Q: What does PBE give for hexagonal CaMnS<sub>3</sub> (#186)?
A: The ρ<sub>calc</sub> is 3.103 g/cc, the mean distance to the closest neighbouring atom is 2.433 angstrom, the lattice parameter a is 6.406 angstrom, the cell parameter along the c axis is 5.757 angstrom and the mean bond length between the Ca site and its 12 nearest neighbours is 3.317 angstrom.

Q: What does r²SCAN+SOC give for a two-dimensional structure of hafnium(IV) selenide (ε<sub>biax</sub> = -0.5% in plane)?
A: The valence band maximum below the vacuum level is 6.6 eV.

Task: estimate the PET-OMat-S (machine-learned potential) result for FeCoNi2 (Pmm2) (-2% biaxial strain in the (001) plane).
Answer: total energy per atom referenced to zero strain 6.764 meV atom⁻¹ and mean in-plane normal stress in the tension-positive convention -5.189 GPa

Q: What does PBE give for B2 ZrRu (+1.2% (001) biaxial strain)?
A: The mean density of states in a window of roughly ±0.2 eV centred on E<sub>F</sub> is 0.332 states/eV per atom, the average Fermi velocity is 6.227 10⁵ m/s, the total energy per atom referenced to zero strain is 6.057 meV atom⁻¹ and the mean in-plane normal stress in the tension-positive convention is 4.601 GPa.

Task: estimate the PBE result for Cu3Au-type TaIr<sub>3</sub>.
Answer: B<sub>0</sub> 330 GPa

Task: estimate the SCAN result for tetragonal Au<sub>2</sub>MnSnS<sub>4</sub> (#121).
Answer: magnetic moment per atom 0.6 μB per atom

Q: What does PBEsol give for monoclinic Cd<sub>2</sub>Mn<sub>3</sub>O<sub>8</sub> (#12) (fixed Zn<sub>2</sub>Mn<sub>3</sub>O<sub>8</sub> cell)?
A: The magnetic moment per atom is 0.7 μB per atom.

Task: estimate the MACE-MPA-0 (machine-learned potential) result for Pb3SnRu2O9 (P4/mmm) (remark: without LO-TO splitting).
Answer: highest phonon wavenumber at q = 0 (without LO–TO splitting) 705 1/cm